Task: estimate the r²SCAN on HSE06 geometries result for a complex of a gallium atom occupying a zirconium lattice site and a chlorine atom occupying an oxygen lattice site (Ga$_{\mathrm{Zr}}$–Cl$_{\mathrm{O}}$) in m-ZrO$_{2}$ (charge -1, spin 1/2, on the O site with 3 Zr at a mean 2.09 Å, about C1 symmetry, nucleus: Zr with 7 O at 2.05 to 2.30 Å, 3.29 Å from the atom with the most spin) (remark: hardly checked against measurements for such a metal; this charge is never the stable one; much of the isotropic part may be the PAW potential's error; the isotropic part is numerically unsure by about 3 MHz; the orbital term is left out, and may be large; the isotropic part lacks core polarization; in a test radical the isotropic part was over 25% off the all-electron value).
Answer: isotropic ⁹¹Zr hyperfine coupling a 8.77 MHz

Q: What does HSE06 give for a complex of an oxygen-site vacancy and a tantalum atom occupying a hafnium lattice site (V$_{\mathrm{O}}$–Ta$_{\mathrm{Hf}}$) in ordered Hf$_{0.5}$Zr$_{0.5}$O$_{2}$ (space group Pc) (polar orthorhombic phase, Hf and Zr in alternate (001) planes, charge 0, spin 1/2, on the O site with 2 Hf and 2 Zr at a mean 2.19 Å, about C1 symmetry, nucleus: Zr with 6 O at 2.07 to 2.21 Å, 3.32 Å from the atom with the most spin) (remark: hardly checked against measurements for such a metal; the isotropic part is numerically unsure by about 3 MHz; the isotropic part lacks core polarization)?
A: The isotropic ⁹¹Zr hyperfine coupling a is 12.2 MHz.